C6H6-precovered Mo(110) (1.7 C6H6 per nm²) with adsorbed CH3CH2I, 1.75 nm² cell by optB88-vdW//rev-vdW-DF2 (remark: the same calculation in rev-vdW-DF2 missed its lab check on clean surfaces) -> binding energy to the surface (negative if bound) -1.34 eV
clean α-quartz SiO2(0001) with siloxane-bridge termination, etch step (*O)2SiF2 + HCl(g) → (*O)SiClF2 + *OH (HCl breaking the Si-O back bond; once the site has reacted with 2 HF), 1.44 nm² cell by transition-state theory on rev-vdW-DF2//r²SCAN+rVV10 (remark: r2SCAN+rVV10 missed its lab check on barriers) -> log10 of the forward rate per vacant site (s⁻¹) from the gas at a reactant partial pressure of 1 Torr and 25 °C -12.9, log10 of the forward rate per vacant site (s⁻¹) from the gas at a reactant partial pressure of 1 Torr and 250 °C -6.5, log10 of the forward rate per vacant site (s⁻¹) from the gas at a reactant partial pressure of 1 Torr and 600 °C -2.9, decadic logarithm of the barrier-crossing rate constant in s⁻¹ from the adsorbed state at 25 °C -6.9, decadic logarithm of the barrier-crossing rate constant in s⁻¹ from the adsorbed state at 250 °C 0.8
RuO4 adsorption complex on clean Al(111), coverage 0.91 per nm², intact by r²SCAN+rVV10 (remark: at best metastable, as a reacted form is lower in r2SCAN+rVV10) -> length of the shortest adsorbate-to-surface O-Al bond 1.74 angstrom, largest Ru-O bond length change upon adsorption 0.192 angstrom
aqueous cleavage of the Si-O bond of Si(OH)3-OB(OH)3⁻ (a cluster model of borosilicate glass) by OH⁻ with N(CH3)4⁺, 3 further explicit waters, etchant at 1 mol/L, its parts already together, associative path by PBE0-D3(BJ)/SMD//B3LYP-D4 (remark: this method missed its lab check; the change with temperature is unreliable) -> log10 of the per-bond transition state theory rate in s⁻¹ at 80 °C with 1 M preformed etchant complex 1.7